Calculated properties

Within PBEsol, TaTiMo₂ [P2/m, #10] (in the TaWMo₂ lattice) is found to have an electron-phonon coupling constant λ of 0.838 and an electrons' mean free path at 300 K of 3.691 nm.

Within r2SCAN, B2 TaW is found to have an electron-phonon coupling constant λ of 0.467 and an electrons' mean free path at 300 K of 10.71 nm.

Within r2SCAN, rock-salt ZrC [Fm-3m] is found to have an electron-phonon coupling constant λ of 0.192 and an electrons' mean free path at 300 K of 21.11 nm.

Within PBEsol, B2 MgAg [Pm-3m] (+0.8% biaxial strain in the (110) plane) is found to have an electron-phonon coupling constant λ of 0.240 and an electrons' mean free path at 300 K of 24.60 nm.

Ag [Fm-3m] (+1.5% shear strain between [001] and [110]) was studied in r2SCAN, where its electron-phonon coupling constant λ equals 0.140 and its electrons' mean free path at 300 K equals 49.36 nm. In experiments on unstrained Ag (Fm-3m), the electron–phonon coupling constant is 0.11 (tunnelling).

elemental lithium (Li) [Im3̄m, #229] was studied in PBEsol, where its electron-phonon coupling constant λ equals 0.456 and its electrons' mean free path at 300 K equals 11.48 nm. As measured, Li (phase not stated) has an electron–phonon coupling constant of 0.4 (recommended thermodynamic lambda).

cubic Laves phase LaPt₂ was studied in r2SCAN, where its electron-phonon coupling constant λ equals 0.210 and its electrons' mean free path at 300 K equals 10.02 nm.

Within PBEsol, LuAl₃ [Pm3̄m, #221] (in the ScAl₃ lattice) is found to have an electron-phonon coupling constant λ of 0.198 and an electrons' mean free path at 300 K of 24.43 nm.